rock-salt titanium mononitride
functional: rVV10
zone-centre transverse optical phonon frequency: 496 cm^-1

beta-gallium(III) nitride
functional: rev-vdW-DF2
zone-centre transverse optical phonon frequency: 527 cm^-1
lab value: zone-centre TO phonon = 558 cm⁻¹ (zincblende, 300 K, Raman scattering)

Mn3O4 in I41/amd
functional: PBE+D3
remark: D3 may have made this false; the highest polar mode's
zone-centre transverse optical phonon frequency: 563 cm^-1

brucite magnesium dihydroxide
functional: BLYP
remark: the highest polar mode's
zone-centre transverse optical phonon frequency: 3735 cm^-1

1T-platinum(IV) sulfide
functional: BLYP
remark: it relaxed far from the starting structure; the highest polar mode's
zone-centre transverse optical phonon frequency: 303 cm^-1

BiTeI in P3m1
functional: r²SCAN0
remark: the highest polar mode's
zone-centre transverse optical phonon frequency: 157 cm^-1

cubic gallium(III) phosphide
functional: vdW-DF3-opt2
zone-centre transverse optical phonon frequency: 350 cm^-1
lab value: zone-centre TO phonon = 366.3 cm⁻¹

rock-salt sodium bromide in No. 225
functional: PBE+D3
zone-centre transverse optical phonon frequency: 146 cm^-1
lab value: zone-centre TO phonon = 135 cm⁻¹ (far-infrared spectroscopy)

orthorhombic PdSe2 in Pbca
functional: HSE06+D3
remark: the highest polar mode's
zone-centre transverse optical phonon frequency: 273 cm^-1

monoclinic KLuW
functional: PBE+D3
remark: the highest polar mode's
zone-centre transverse optical phonon frequency: 899 cm^-1

chalcopyrite copper gallium disulfide
functional: revPBE+D3
remark: the highest polar mode's
zone-centre transverse optical phonon frequency: 371 cm^-1

perovskite potassium tantalum oxide
functional: LAK
remark: the highest polar mode's
zone-centre transverse optical phonon frequency: 527 cm^-1